First-principles data

Compound	Method	Remark	Relative energy of substitutional Co, referenced to the most stable Co state there [eV]	Substitutional cobalt–copper vacancy pair energy relative to the most stable cobalt state there [eV]	ΔE_int for Co (interstitial or interstitialcy, relative to the most stable Co state there) [eV]
intergranular diffusion of Co along the Σ5 (001) twist grain boundary of fcc Cu	RPBE	the same calculation in r2SCAN missed its lab check	0.00	0.44	0.55